First-principles data

With r²SCAN + spin-orbit coupling, we obtain for orthorhombic Cs$_3$ScAs$_2$ (cesium scandium arsenide) (Ibam) an energy separation of the spin-split valence bands of 0.00 meV, a spin-splitting parameter α of the valence band of 0.00 eV Å, a SOC-induced conduction-band spin splitting of 0.00 meV and a conduction-band spin-splitting coefficient α of 0.00 eV Å.
With r²SCAN + spin-orbit coupling, we obtain for RbNaCeS3 (P21/m) an energy separation of the spin-split valence bands of 0.00 meV, a spin-splitting parameter α of the valence band of 0.00 eV Å, a SOC-induced conduction-band spin splitting of 0.00 meV and a conduction-band spin-splitting coefficient α of 0.00 eV Å.
Calculations on orthorhombic BiZnInS$_4$ (bismuth zinc indium sulfide) (Imma) with r²SCAN + spin-orbit coupling yield an energy separation of the spin-split valence bands of 0.00 meV, a spin-splitting parameter α of the valence band of 0.00 eV Å, a SOC-induced conduction-band spin splitting of 0.00 meV and a conduction-band spin-splitting coefficient α of 0.00 eV Å.
With r²SCAN + spin-orbit coupling, we obtain for Cd3GeSe2F6 (C2/m) an energy separation of the spin-split valence bands of 0.00 meV, a spin-splitting parameter α of the valence band of 0.00 eV Å, a SOC-induced conduction-band spin splitting of 0.00 meV and a conduction-band spin-splitting coefficient α of 0.00 eV Å.
With r²SCAN + spin-orbit coupling, we obtain for tetragonal SrAg$_2$F$_8$ (strontium silver fluoride) (I-4) an energy separation of the spin-split valence bands of 17 meV, a spin-splitting parameter α of the valence band of 0.06 eV Å and a SOC-induced conduction-band spin splitting of 0.00 meV.
Calculations on tetragonal lithium tetraborate (Li$_2$B$_4$O$_7$) (I4$_1$cd) with r²SCAN + spin-orbit coupling yield an energy separation of the spin-split valence bands of 0.00 meV and a SOC-induced conduction-band spin splitting of 0.00 meV.
With r²SCAN + spin-orbit coupling, we obtain for triclinic Ti$_3$O$_5$(SO$_3$) (P1) an energy separation of the spin-split valence bands of 3 meV and a SOC-induced conduction-band spin splitting of 0.00 meV.
Calculations on orthorhombic Cs-Li-In-Bi compound Cs$_2$LiInBi$_2$ (Ibam) with r²SCAN + spin-orbit coupling yield an energy separation of the spin-split valence bands of 0.00 meV, a spin-splitting parameter α of the valence band of 0.00 eV Å, a SOC-induced conduction-band spin splitting of 0.00 meV and a conduction-band spin-splitting coefficient α of 0.00 eV Å.
Calculations on Mg3HgS4 (Pmn21) with r²SCAN + spin-orbit coupling yield an energy separation of the spin-split valence bands of 0.00 meV and a SOC-induced conduction-band spin splitting of 0.00 meV.
Calculations on rhombohedral AgScS$_2$ (silver scandium sulfide) (R3m) with r²SCAN + spin-orbit coupling yield an energy separation of the spin-split valence bands of 0.00 meV, a spin-splitting parameter α of the valence band of 0.10 eV Å and a SOC-induced conduction-band spin splitting of 0.00 meV.
Calculations on C17H18O4 (Cc) with r²SCAN + spin-orbit coupling yield an energy separation of the spin-split valence bands of 0.00 meV and a SOC-induced conduction-band spin splitting of 0.00 meV.
Calculations on Cs2PbCu2Cl6 (C2/m) with r²SCAN + spin-orbit coupling yield an energy separation of the spin-split valence bands of 0.00 meV, a spin-splitting parameter α of the valence band of 0.00 eV Å, a SOC-induced conduction-band spin splitting of 0.00 meV and a conduction-band spin-splitting coefficient α of 0.00 eV Å.
With r²SCAN + spin-orbit coupling, we obtain for triclinic K$_2$VSe$_2$S (P-1) an energy separation of the spin-split valence bands of 0.00 meV, a spin-splitting parameter α of the valence band of 0.00 eV Å, a SOC-induced conduction-band spin splitting of 0.00 meV and a conduction-band spin-splitting coefficient α of 0.00 eV Å.
Calculations on monoclinic PIO$_4$ (C2/c) with r²SCAN + spin-orbit coupling yield an energy separation of the spin-split valence bands of 0.00 meV, a spin-splitting parameter α of the valence band of 0.00 eV Å, a SOC-induced conduction-band spin splitting of 0.00 meV and a conduction-band spin-splitting coefficient α of 0.00 eV Å.
With r²SCAN + spin-orbit coupling, we obtain for triclinic Cs$_2$HgZn$_2$H$_6$ (cesium mercury zinc hydride) (P-1) an energy separation of the spin-split valence bands of 0.00 meV, a spin-splitting parameter α of the valence band of 0.00 eV Å, a SOC-induced conduction-band spin splitting of 0.00 meV and a conduction-band spin-splitting coefficient α of 0.00 eV Å.
With r²SCAN + spin-orbit coupling, we obtain for orthorhombic mercury sulfide (HgS) (Pmmn) an energy separation of the spin-split valence bands of 0.00 meV, a spin-splitting parameter α of the valence band of 0.00 eV Å, a SOC-induced conduction-band spin splitting of 0.00 meV and a conduction-band spin-splitting coefficient α of 0.00 eV Å.